We ran ωB97M-V/SMD//B3LYP-D4 on the aqueous cleavage of the Sn-O bond of SnF3-OSi(OH)3 (a cluster model of a silicate of Sn) by HCl (3 further explicit waters, etchant at 1 mol/L, its parts already together, a path on which the metal first binds the new group) (remark: this method missed its lab check; includes the metal's uptake of water; the metal may hold too few waters; forms with a further bridge, which can be much lower, were left out) and found that its G(reactant complex) − G(separated reactants) at 25 °C is -103.1 kJ/mol, its relative Gibbs energy of TS1 (Sn-Cl formation, 25 °C, separated reactants taken as zero) is -65.4 kJ/mol, its Gibbs energy change at 25 °C from the separated reactants to the first intermediate (bond uncleaved, metal bearing a new group other than water) is -138.1 kJ/mol, its ΔG‡(TS2, H transfer) measured from the separated reactants at 25 °C is -133.2 kJ/mol, its relative free energy of the bond-intact second intermediate bearing a new non-aqua ligand on the metal (25 °C, sum of isolated reactants set to zero) is -136.5 kJ/mol and its Gibbs energy ΔG of the Sn–O bond-breaking transition state TS3 at 25 °C referenced to infinitely separated reactants is -96.2 kJ/mol. When the solute Cu on the (111) surface of Ir (Fm-3m) (unreconstructed, with the B step (close-packed, with a triangular microfacet), on the vicinal (332) surface with terraces 12.5 Å wide, one Cu per 8.1 Å of step, with Cu in place of a step-edge Ir atom) is calculated with GGA-PBEsol, the z − z(unrelaxed step edge) is -0.10 Å, the lateral offset from the unrelaxed step edge toward the lower terrace is -0.14 Å and the closest Cu-Ir contact is 2.58 Å. We ran ωB97M-V/C-PCM//B3LYP-D4 on silicon–oxygen bond rupture by the combined action of HF and H<sub>3</sub>PO<sub>4</sub> in water for the Si(CH<sub>3</sub>)<sub>2</sub>(OH)–OSi(OH)<sub>3</sub> cluster representing a low-k organosilicate (3 further explicit waters, etchant at 1 mol/L, its parts already together, an alternative to the lowest path found, associative path) (remark: this method missed its lab check) and found that its Δ‡G at 25 °C (greatest increase from the reactants or any preceding local minimum) is 92.9 kJ/mol. We ran r²SCAN-D4//ωB97X-D3(BJ) on vapor-phase HCOOH addition to WOF<sub>4</sub> producing W(HCOO)(OH)F<sub>4</sub> (remark: not checked against measurements; a species has a lower isomer) and found that its reaction enthalpy ΔH<sub>r</sub> (298 K) is -5.6 kJ/mol.